{"compound": "clean Co(0001)", "system": "surface Co atom (bonded to 9 Co, and to Cl of the adsorbate; 0.1 Å above the adsorbate-free surface's top heavy atom; one of 8 alike) beside the adsorbed product of the step TaCl5 → TaCl4* + Cl*, coverage 1.19 per nm²", "method": "PBEsol ΔSCF on r²SCAN+rVV10 geometries", "remark": "its lab check passed, but had no case like this; its calibration, in a metal, may not carry over; the product may have lower forms; about the mean of a spin-split line", "EB(Co 2p3/2) (EF = 0, calibrated to one experimental line) [eV]": 778.13}